When HfRu2Cu in #123 (at 8 GPa) is calculated with DFT (LDA), the volume is 13.6 Å³ per atom.

When Pt8Ge in #139 is calculated with AM05, the density of states within about 0.2 eV of the Fermi level is 1.050 states/eV per atom.

We ran DFT (r2SCAN) on V2Fe2PtNi3 in I4mm and found that its transverse speed of sound in a polycrystal is 2.979 km/s and its elastic Debye temperature is 432.4 K.

When CuAgNi2Al2 in #38 is calculated with HISS, the density of states within about 0.2 eV of the Fermi level is 0.306 states/eV per atom.

When ordered BaN3I0.5Br0.5 in #6 is calculated with GLLB-SC, the calculated smallest direct gap is 5.695 eV.

We ran DFT-PBEsol on USnO4 in #141 and found that its formation energy is -2.29 eV per atom.

We ran DFT (r2SCAN) on SnGaBr5 in #71 and found that its density is 4.179 g/cm³, its mean distance to the nearest neighbour is 2.577 Å, its lattice constant a is 5.172 Å, its lattice constant b is 8.452 Å, its lattice constant c is 10.69 Å and its mean distance from the Br site to its first shell of neighbours is 2.547 Å.

We ran DFT (r2SCAN) on ordered Ga0.2Al0.8P0.2As0.8 in #160 (+1.12% shear strain between [1-100] and [11-20]) and found that its hole mass (harmonic mean over directions) is 0.271 m_e, its energy relative to the unstrained cell is 0.445 meV/atom and its shear stress is 0.571 GPa.

We ran hybrid DFT (HSE06) on Ti4NbN4 in #87 and found that its density of states within about 0.2 eV of the Fermi level is 0.320 states/eV per atom, its shear modulus (Hill average) is 163.0 GPa, its Young's modulus (Hill average) is 409.3 GPa, its elastic constant C11 is 539.4 GPa, its elastic constant C12 is 181.6 GPa and its elastic constant C13 is 144.6 GPa.

When PbGa2Te4 in #66 is calculated with PET-OMat-S (machine-learned potential), the volume is 33.3 Å³ per atom.

When Sr4AuCu3 in #25 is calculated with DFT (LDA), the volume is 25.8 Å³ per atom.

We ran PET-OMat-S (machine-learned potential) on GeSiC3 in #44 and found that its formation energy is 0.51 eV per atom.

When Nb7In in Cmmm (at 3 GPa) is calculated with DFT (r2SCAN), the volume is 18.0 Å³ per atom.

When Ga2Al5P7 in R3m is calculated with DFT-PBEsol, the bulk modulus is 86 GPa.

When RuCo2AlC in #123 is calculated with DFT (r2SCAN) (remark: doubtful), the formation energy is -0.14 eV per atom.

We ran BEEF-vdW on TiFe2Cd in #123 (remark: doubtful) and found that its calculated band gap is 0.00 eV.